DFT results

- GeO2 on Ge(110), Ge atom (bonded to 3 Ge at 2.43 to 2.45 Å; 0.0 Å from the defect's centre; 0.9 Å into the Ge from the interface) at a Ge dangling bond (backed by three Ge) (charge 0; spin moment 1 μB; 0.9 Å into the Ge from the interface) in a stack: DFT-HSE06 (remark: one small model of the interface) IAO partial charge on Ge in the ground state 0.02 e
- pseudomorphic Ge on Si(001), Ge atom (bonded to 2 Si at 2.41 to 2.57 Å and 2 Ge at 2.44 Å; 4.2 Å from the defect's centre; 0.6 Å into the Ge from the interface) at interstitial H (charge -1; 1.9 Å into the Si from the interface) in a stack: DFT-HSE06 (remark: one small model of the interface) IAO partial charge on Ge in the ground state -0.14 e